First-principles data

Compound  Symmetry  System  Functional  ΔH_f [eV/atom]
AuCs₂Br  Fm3̄m  -  DFT (PBE)  -1.0
lithium calcium borate (LiCaBO₃)  P1̄  -  r2SCAN meta-GGA  -2.9
Cu₅LuS₄  P1̄  no spin  DFT (PBE)  -0.6
Ra₂FrSbBr₂  P3̄m1  -  r2SCAN+rVV10  -1.8
Fe₂ScP₂  I4/mmm  -  r2SCAN meta-GGA  -0.8
LaRh4B  P6/mmm  no spin  r2SCAN meta-GGA  -0.6
WCr₃O₈  P2  -  r2SCAN+U  -2.2
Ir₂Rb₂F₁₃  P1̄  -  r2SCAN meta-GGA  -2.0